MgZn3STe3 (Pm, #6), P_Te (next to 2 Mg and 2 Zn), sublattice concentration 1/12
functional: r2SCAN
lattice constant a: 7.247 Å
lattice constant b: 4.202 Å
lattice constant c: 7.384 Å
mean distance from the doped site to its 4 nearest neighbours: 2.384 Å
change in volume per atom: -2.318 %

RhPtPd4, (001) film, ~13 Å thick, indexed on the ordered crystal's axes, outermost Pd replaced by Ni
functional: r2SCAN
remark: doubtful
work function: 4.7 eV

zinc molybdenum oxide (P2/c, #13), Br_O (2-fold site), sublattice concentration 1/16
functional: PBEsol
net spin moment of the cell: 1 μB

ordered Ga0.8Al0.2Sb (I-4m2, #119), (100) slab, 4.3-Å-thick slab
functional: HISS
calculated smallest direct gap: 1.759 eV
experimental value: Ga0.8Al0.2Sb (alloy, F-43m): band gap 0.94 eV (300 K, cast ingot, p-type 8.6e17 to 2.8e18 cm-3, optical)

plutonium(III) hydride (P6_3/mmc, #194)
functional: LDA
density of states within about 0.4 eV of the Fermi level: 1.392 states/eV per atom
spin polarisation near the Fermi level: 95.60 %
largest spin moment on one atom: 3.881 μB

CaScAuSe3 (P2_1/m, #11)
functional: PBEsol
calculated gap between filled and empty levels: 0.000 eV

MgSc4Zr (P4/mmm, #123), (101) slab, 12.4-Å-thick slab
functional: WC
calculated band gap: 0.0 eV

CoNi2 (P-3m1, #164)
functional: PBEsol
volume: 10 Å³ per atom